Calculated properties

Crystal & Space group & Case & Theory & Remark & Magnetic moment [μB/atom] \\
\hline
orthorhombic Ni3AgCu4 & Pmm2 & - & HSE06 hybrid DFT & - & 0.36 \\
Ce2O2S & P-3m1 & - & r2SCAN+D3(BJ) & doubtful: the smearing may have much effect on the result & 0.40 \\
cubic K2VBr6(111) & Fm-3m & 11.7 Å film & BEEF-vdW & - & 0.11 \\
orthorhombic MnRhP(001) & Pnma & 14.0 Å film & DFT (PBEsol) & - & 1.05 \\
tetragonal FeRhPd(110) & P4/nmm & 7.6 Å film & HSE12 & - & 1.66 \\
cubic Y2MnS4 & Fd-3m & - & r2SCAN meta-GGA & - & 0.71 \\
cubic Cu5O8 & F-43m & - & PBEsol+SOC & - & 0.36 \\
La2CrAl3 & P63/mmc & - & PBEsol+SOC & - & 0.51 \\